Simulation summary

* aqueous-phase [LaF<sub>2</sub>(H<sub>2</sub>O)<sub>6</sub>]+, triangular dodecahedron, spin multiplicity 1: ωB97M-V/SMD//B3LYP-D4 with no outer waters intrinsic atomic orbital charge on La 1.68 e, mean intrinsic atomic orbital charge per F ligand -0.70 e, mean intrinsic atomic orbital charge per water ligand 0.12 e, intrinsic atomic orbital charge on the most positive H 0.424 e
* aqueous-phase [La(OH)<sub>2</sub>(H<sub>2</sub>O)<sub>5</sub>]+, distorted pentagonal bipyramidal, singlet: ωB97M-V/SMD//B3LYP-D4 with no outer waters intrinsic atomic orbital charge on La 1.68 e, mean intrinsic atomic orbital charge per hydroxide ligand -0.60 e, mean intrinsic atomic orbital charge per water ligand 0.10 e, intrinsic atomic orbital charge on the most positive H 0.427 e
* aqueous [LaF<sub>3</sub>(OH)(H<sub>2</sub>O)<sub>3</sub>]⁻ ion, distorted capped trigonal prismatic, singlet: ωB97M-V/SMD//B3LYP-D4 with no outer waters intrinsic atomic orbital charge on La 1.72 e, mean intrinsic atomic orbital charge per F ligand -0.70 e, mean intrinsic atomic orbital charge per water ligand -0.01 e, intrinsic atomic orbital charge on the hydroxide ligand -0.60 e, intrinsic atomic orbital charge on the most positive H 0.410 e